Simulation summary

PBEsol run on MgAg2SnSe4 [I-4], Pb substituting for Sn, 1 in 4 finished: substitutional energy = 0.79 eV
r2SCAN run on Ca2BiAsO6 [Cmc2_1], Zr-on-Bi substitution, on 1 of 4 sublattice sites finished: substitutional energy = -4.69 eV
PBEsol+D3 run on chalcopyrite zinc tin nitride, As-on-N substitution, on 1 of 16 sublattice sites (remark: doubtful: it includes the strain energy of another functional's geometry) finished: substitutional energy = 1.93 eV
r2SCAN run on PtPd5Ag4 [P4/mmm], Au-on-Pd substitution (site 1 of 3), on 1 of 20 sublattice sites finished: substitutional energy = -0.19 eV
HSE06 run on wakefieldite (yttrium orthovanadate), Nb-on-Y substitution, on 1 of 6 sublattice sites (remark: doubtful: it includes the strain energy of another functional's geometry) finished: substitutional energy = 5.64 eV
LDA run on Ba2CdSe2F2 [P-4m2], O-on-F substitution (site 1 of 2), on 1 of 8 sublattice sites (remark: doubtful: it includes the strain energy of another functional's geometry) finished: substitutional energy = 3.21 eV
PET-OMat-S (machine-learned potential) run on In2Ga4AsSb5 [P3m1], Se-on-Sb substitution (site 3 of 5), on 1 of 15 sublattice sites finished: substitutional energy = -0.78 eV
MACE-MPA-0 (machine-learned potential) run on Co5Ni3Si4 [Pm], Sb-on-Si substitution (site 4 of 4), on 1 of 8 sublattice sites finished: substitutional energy = 1.99 eV
PBEsol run on Heusler FeCo2Ge, Ag-on-Fe substitution, on 1 of 8 sublattice sites finished: substitutional energy = 0.94 eV
r2SCAN+rVV10 run on cadmium diarsenide [I4_122], Mo-on-Cd substitution, on 1 of 16 sublattice sites (remark: doubtful: it includes the strain energy of another functional's geometry) finished: substitutional energy = 2.64 eV
r2SCAN+SOC run on Hf4SnC2Se [P-6m2], Br-on-Se substitution, on 1 of 4 sublattice sites (remark: doubtful: it includes the strain energy of another functional's geometry) finished: substitutional energy = 1.45 eV
mBEEF run on Mg2Ir5AlB2 [P4/mbm], Pt-on-Ir substitution (4-fold site), on 1 of 20 sublattice sites (remark: doubtful: it includes the strain energy of another functional's geometry) finished: substitutional energy = -0.18 eV
PBEsol run on chalcopyrite cadmium tin arsenide, Fe-on-Cd substitution, on 1 of 8 sublattice sites finished: substitutional energy = 1.26 eV
r2SCAN+D3(BJ) run on 2H-molybdenum diselenide, Sn-on-Mo substitution, on 1 of 8 sublattice sites finished: substitutional energy = 4.55 eV
AM05 run on ruthenium diboride [Pmmn], Ca-on-Ru substitution, on 1 of 8 sublattice sites (remark: doubtful: it includes the strain energy of another functional's geometry) finished: substitutional energy = 4.66 eV
LDA run on Sr2Rh2Ga3 [C2/m], Cu-on-Rh substitution, on 1 of 8 sublattice sites (remark: doubtful: it includes the strain energy of another functional's geometry) finished: substitutional energy = 1.18 eV